Calculated properties

PBEsol predicts that B substituting for C in Na2PdC2 (P-3m1) (under -1.2% of biaxial strain in the (0001) plane (on the ordered crystal's own axes), 16.7% B) (remark: doubtful) has a net magnetic moment of the simulation cell (spin only) of 0.242 μ_B and a maximum local spin moment of 0.043 μ_B. HSE06@PBE predicts that neutral interstitial tellurium in NaAgTe (P4/nmm) (supercell of 24 atoms) has a calculated largest gap near E_F of 0.853 eV and a calculated HOMO-LUMO gap of 0.853 eV. r2SCAN predicts that a (10-10) slab of ZrVN2 (R-3m) (4.5-Å-thick slab) has a surface formation energy of 2.35 J m⁻². PBEsol predicts that a (11-20) slab of InBAs2 (R3m) (7.6-Å-thick slab) has an ionisation energy of 4.80 eV. r2SCAN gives a substitutional gallium impurity at the silicon site in WSiC2 (R3m) (on 1 of 7 sublattice sites) an energy of substitution of 0.77 eV. HSE06@PBE predicts that a (11-20) slab of ferroelectric lithium niobate (5.2-Å-thick slab) has an ionisation energy of 7.50 eV. As measured, BiOBr (P4/nmm) has an optical gap of 2.7 eV (indirect, from absorption edge). LDA (VWN) predicts that PbFCl-type bismuth oxybromide has a calculated energy gap of 2.06 eV. PBE0@PBE gives a 2D form of WMoSe2Te2 (Pm) (number of layers: 2) (remark: doubtful) an ionisation energy of 5.39 eV. PBEsol predicts that a (10-10) thin film of Al5GaN6 (~9 Å slab cut parallel to {11-20} of the hexagonal parent structure, with Sc occupying the outermost Al sites) has an electron affinity χ of 1.73 eV. PBE gives a substitutional phosphorus impurity at the germanium site (site 1 of 5) in Ge4Si (I-4m2) (on 1 of 40 sublattice sites) an a of 4.036 Å, a length of lattice vector c of 28.41 Å, a ⟨d⟩ from the doped site to its 4 NNs of 2.389 Å and an atomic volume change ΔΩ/Ω_0 of -0.117 %. MACE-MPA-0 (machine-learned potential) gives a manganese substitutional in body-centered cubic molybdenum (on 1 of 32 sublattice sites) an energy of substitution of 0.33 eV. Measurements on ZrO2 (phase not stated) find a density of 5.76 g/cm³. PBEsol predicts that rutile-type zirconia (P42/mnm) has an a of 4.852 Å, a length of lattice vector c of 3.240 Å, a ρ of 5.364 g cm⁻³, an average nearest-neighbor distance of 2.098 Å and a minimum interatomic distance of 2.098 Å.